Computed values

[r2SCAN] amorphous InGaZnO4, O atom (bonded to 3 In and 1 Zn at 1.94 to 2.34 Å), defect-free, quenched sample 7 (remark: such values missed their lab check; a learned potential made the glass; the sign means little, as η is near 1): ¹⁷O quadrupole coupling constant (C_Q) = -2.50 MHz, ηQ = 0.95